DFT results

- amorphous InGaZnO4 (cooled at 3 K/ps), Ga atom (bonded to 4 O at 1.84 to 1.87 Å), defect-free, quenched sample 2: LAK on r2SCAN geometries (remark: such values missed their lab check; a learned potential made the glass) ⁷¹Ga QCC (C_Q) 10.2 MHz